DFT results

crystal & case & theory & remark & thermochemical onset at 0 K [eV] \\
\hline
gas-phase dissociative electron attachment e⁻ + HMe-amd → CH3NC(CH3)NH⁻ + CH3 & parent molecule: N,N'-dimethylacetamidine & r2SCAN-D4//ωB97X-D3(BJ) & not checked against measurements & 1.23 \\
gas-phase dissociative ionization e⁻ + SiEt4 → SiEt3 + C2H5⁺ + 2 e⁻ & - & r2SCAN-D4//ωB97X-D3(BJ) & not checked against measurements & 11.69 \\